First-principles data

When an O atom (bonded to 2 In and 1 Ga; 3.27 Å from the defect) at interstitial H (charge +1; as a hydroxyl; nearest metals In at 2.4 Å, In at 2.6 Å, Ga at 2.7 Å, In at 3.1 Å and In at 3.3 Å) in amorphous In-Ga-Zn oxide (In:Ga:Zn = 2:2:1) is calculated with r2SCAN (remark: such values missed their lab check; a learned potential made the glass; includes a lasting rearrangement of the glass), the ¹⁷O QCC (C_Q) is 4.80 MHz and the η (EFG) is 0.21. When an O atom (bonded to 1 Ga and 3 Zn at 1.79 to 2.09 Å) in low-density a-InGaZnO4 (ρ = 5.24 g/cm³) (melt-quench model no. 8, without defects) is calculated with r2SCAN (remark: such values missed their lab check; a learned potential made the glass), the ¹⁷O QCC (C_Q) is -3.08 MHz and the η (EFG) is 0.87. We ran LAK on r²SCAN geometries on an O atom (bonded to 2 Ga and 1 Zn at 1.85 to 2.05 Å) in amorphous In-Ga-Zn-O (In:Ga:Zn = 1:3:2) (melt-quench model no. 3, without defects) (remark: such values missed their lab check; a learned potential made the glass) and found that its ¹⁷O QCC (C_Q) is 3.58 MHz. When an O atom (bonded to 2 In, 1 Ga and 1 Zn; 3.84 Å from the defect) at an O vacancy (charge 0; the missing O was bonded to 2 In and 1 Zn; nearest metals In at 2.0 Å, Zn at 2.1 Å, In at 2.6 Å, In at 2.7 Å and Ga at 3.4 Å) in amorphous In-Ga-Zn-O (In:Ga:Zn = 3:1:1) is calculated with r2SCAN (remark: such values missed their lab check; a learned potential made the glass; it may ionize in a larger cell), the ¹⁷O QCC (C_Q) is -2.38 MHz and the η (EFG) is 0.57. We ran HSE06 on r²SCAN geometries on an O atom (bonded to 3 In and 1 Ga at 1.84 to 2.33 Å) in amorphous In-Ga-Zn oxide (In:Ga:Zn = 10:1:1) (defect-free, quenched sample 1) (remark: such values missed their lab check; a learned potential made the glass) and found that its ¹⁷O QCC (C_Q) is 2.51 MHz. We ran r2SCAN on an O atom (bonded to 2 In and 1 Ga; 2.63 Å from the defect) at an O vacancy holding one H (charge +1; as H on metal; the missing O was bonded to 3 In and 1 Zn; nearest metals Zn at 1.8 Å, In at 2.1 Å, In at 2.5 Å, In at 2.6 Å and Zn at 3.6 Å) in amorphous In-Ga-Zn-O (In:Ga:Zn = 3:1:2) (remark: such values missed their lab check; a learned potential made the glass) and found that its ¹⁷O QCC (C_Q) is 4.64 MHz and its η (EFG) is 0.35. When an O atom (bonded to 1 Ga and 3 Zn; 3.77 Å from the defect) at interstitial H (charge -1; as a hydroxyl; nearest metals Zn at 2.4 Å, Zn at 2.5 Å, In at 2.6 Å, In at 2.6 Å and In at 2.7 Å) in amorphous In-Ga-Zn oxide (In:Ga:Zn = 2:1:3) is calculated with HSE06 on r²SCAN geometries (remark: such values missed their lab check; a learned potential made the glass; metals trap two of the electrons, and in HSE06 such forms are almost never as stable as charge +1; includes a lasting rearrangement of the glass), the ¹⁷O QCC (C_Q) is -2.54 MHz. We ran LAK on r²SCAN geometries on an O atom (bonded to 2 In and 2 Zn at 2.00 to 2.15 Å) in amorphous In-Ga-Zn-O (In:Ga:Zn = 5:1:6) (melt-quench model no. 4, without defects) (remark: such values missed their lab check; a learned potential made the glass) and found that its ¹⁷O QCC (C_Q) is -2.11 MHz. When an O atom (bonded to 3 Ga; 2.69 Å from the defect) at an O vacancy holding one H (charge +1; as H on metal; the missing O was bonded to 2 Ga and 2 Zn; nearest metals Ga at 1.9 Å, Zn at 2.0 Å, Zn at 2.3 Å, Ga at 2.4 Å and Ga at 3.2 Å) in amorphous oxide of Ga and Zn in the atomic ratio 5:1 is calculated with r2SCAN (remark: such values missed their lab check; a learned potential made the glass), the ¹⁷O QCC (C_Q) is 6.39 MHz and the η (EFG) is 0.08. When an O atom (bonded to 2 In and 1 Ga at 1.86 to 2.13 Å) (the higher in coupling of 2 such) in amorphous In-Ga-Zn oxide (In:Ga:Zn = 1:2:1) (defect-free, quenched sample 4) is calculated with LAK on r²SCAN geometries (remark: such values missed their lab check; a learned potential made the glass), the ¹⁷O QCC (C_Q) is 6.29 MHz. When an O atom (bonded to 2 In, 1 Ga and 1 Zn; 3.74 Å from the defect) at an O vacancy holding two H (charge 0; as two H on metals; the missing O was bonded to 3 In and 1 Ga; nearest metals Ga at 1.9 Å, In at 2.3 Å, In at 2.6 Å, In at 2.6 Å and Ga at 3.3 Å) in amorphous In-Ga-Zn-O (In:Ga:Zn = 2:1:2) is calculated with LAK on r²SCAN geometries (remark: such values missed their lab check; a learned potential made the glass), the ¹⁷O QCC (C_Q) is 2.48 MHz. When an O atom (bonded to 1 Ga and 2 Zn at 1.83 to 1.93 Å) in amorphous Ga-Zn oxide (Ga:Zn = 1:2) (defect-free, quenched sample 1) is calculated with r2SCAN (remark: such values missed their lab check; a learned potential made the glass), the ¹⁷O QCC (C_Q) is 4.77 MHz and the η (EFG) is 0.51. When an O atom (bonded to 3 In and 1 Zn; 2.51 Å from the defect) at an O vacancy holding two H (charge +2; as one H on metal and a hydroxyl; the missing O was bonded to 3 In and 1 Zn; nearest metals Zn at 1.9 Å, In at 2.1 Å, In at 2.2 Å, In at 2.4 Å and In at 3.6 Å) in amorphous In-Ga-Zn-O (In:Ga:Zn = 4:1:1) is calculated with HSE06 on r²SCAN geometries (remark: such values missed their lab check; a learned potential made the glass), the ¹⁷O QCC (C_Q) is 3.50 MHz. When an O atom (bonded to 3 In and 1 Ga at 2.02 to 2.27 Å) in amorphous In-Ga-Zn oxide (In:Ga:Zn = 2:1:1) (defect-free, quenched sample 2) is calculated with r²SCAN with semicore states (remark: such values missed their lab check; a learned potential made the glass), the ¹⁷O QCC (C_Q) is -3.67 MHz. When an O atom (bonded to 4 In; 2.66 Å from the defect) at an O vacancy (charge +2; the missing O was bonded to 3 In; nearest metals In at 2.2 Å, In at 2.3 Å, In at 2.3 Å, In at 3.6 Å and In at 3.6 Å) in amorphous oxide of In and Ga in the atomic ratio 3:1 is calculated with LAK on r²SCAN geometries (remark: such values missed their lab check; a learned potential made the glass; the sign means little, as η is near 1), the ¹⁷O QCC (C_Q) is 2.54 MHz. When an O atom (bonded to 3 In; 3.62 Å from the defect) at interstitial H (charge -1; as H on metal; nearest metals In at 1.8 Å, Ga at 1.8 Å, Zn at 2.8 Å, Ga at 3.0 Å and In at 3.1 Å) in amorphous In-Ga-Zn oxide (In:Ga:Zn = 2:3:1) is calculated with r2SCAN (remark: such values missed their lab check; a learned potential made the glass; usually not the lowest form at this charge), the ¹⁷O QCC (C_Q) is 5.53 MHz and the η (EFG) is 0.09. We ran LAK on r²SCAN geometries on an O atom (bonded to 4 Zn at 1.92 to 2.10 Å) in amorphous oxide of In and Zn in the atomic ratio 1:5 (melt-quench model no. 2, without defects) (remark: such values missed their lab check; a learned potential made the glass) and found that its ¹⁷O QCC (C_Q) is 0.94 MHz. When an O atom (bonded to 2 In and 1 Ga at 1.88 to 2.16 Å) in amorphous oxide of In and Ga in the atomic ratio 2:1 (melt-quench model no. 1, without defects) is calculated with HSE06 on r²SCAN geometries (remark: such values missed their lab check; a learned potential made the glass), the ¹⁷O QCC (C_Q) is 5.53 MHz. We ran r2SCAN on an O atom (bonded to 4 Zn; 2.63 Å from the defect) at an O vacancy holding one H (charge -1; as H on metal; the missing O was bonded to 1 In, 1 Ga and 2 Zn; nearest metals Zn at 2.0 Å, Ga at 2.0 Å, In at 2.1 Å, Zn at 2.3 Å and Zn at 3.4 Å) in amorphous In-Ga-Zn-O (In:Ga:Zn = 1:1:2) (remark: such values missed their lab check; a learned potential made the glass; it may ionize in a larger cell; metals trap two of the electrons, and in HSE06 such forms are almost never as stable as charge +1) and found that its ¹⁷O QCC (C_Q) is 3.61 MHz and its η (EFG) is 0.31. When an O atom (bonded to 4 In; 3.02 Å from the defect) at interstitial H (charge -1; as a hydroxyl; nearest metals Zn at 2.3 Å, Zn at 2.5 Å, Zn at 2.7 Å, In at 2.7 Å and In at 2.8 Å) in amorphous In-Ga-Zn oxide (In:Ga:Zn = 4:2:3) is calculated with LAK on r²SCAN geometries (remark: such values missed their lab check; a learned potential made the glass; it may ionize in a larger cell; metals trap two of the electrons, and in HSE06 such forms are almost never as stable as charge +1), the ¹⁷O QCC (C_Q) is 1.97 MHz. When an O atom (bonded to 2 In and 2 Ga; 2.66 Å from the defect) at interstitial H (charge -1; as H on metal; nearest metals Ga at 1.8 Å, In at 2.0 Å, Zn at 2.4 Å, In at 2.5 Å and Ga at 2.8 Å) in amorphous In-Ga-Zn-O (In:Ga:Zn = 3:2:1) is calculated with HSE06 on r²SCAN geometries (remark: such values missed their lab check; a learned potential made the glass; usually not the lowest form at this charge; includes a lasting rearrangement of the glass; the sign means little, as η is near 1), the ¹⁷O QCC (C_Q) is -2.45 MHz. When an O atom (bonded to 1 In, 1 Ga and 2 Zn; 2.92 Å from the defect) at an O vacancy holding one H (charge -1; as H on metal; the missing O was bonded to 1 In, 1 Ga and 2 Zn; nearest metals Ga at 1.9 Å, Zn at 2.0 Å, Zn at 2.3 Å, In at 2.9 Å and Zn at 3.5 Å) in amorphous In-Ga-Zn oxide (In:Ga:Zn = 1:3:6) is calculated with r2SCAN (remark: such values missed their lab check; a learned potential made the glass; it may ionize in a larger cell; metals trap two of the electrons, and in HSE06 such forms are almost never as stable as charge +1), the ¹⁷O QCC (C_Q) is -2.01 MHz and the η (EFG) is 0.77. We ran LAK on r²SCAN geometries on an O atom (bonded to 4 In at 2.16 to 2.32 Å) (the lower in coupling of 2 such) in amorphous oxide of In and Zn in the atomic ratio 5:1 (melt-quench model no. 2, without defects) (remark: such values missed their lab check; a learned potential made the glass) and found that its ¹⁷O QCC (C_Q) is -2.80 MHz. When an O atom (bonded to 3 In and 1 Ga; 3.90 Å from the defect) at an O vacancy holding two H (charge 0; as two H on metals; the missing O was bonded to 1 In and 2 Ga; nearest metals Ga at 1.9 Å, Ga at 2.0 Å, In at 2.2 Å, In at 3.2 Å and Ga at 3.2 Å) in amorphous oxide of In and Ga in the atomic ratio 1:1 is calculated with HSE06 on r²SCAN geometries (remark: such values missed their lab check; a learned potential made the glass), the ¹⁷O QCC (C_Q) is -2.72 MHz.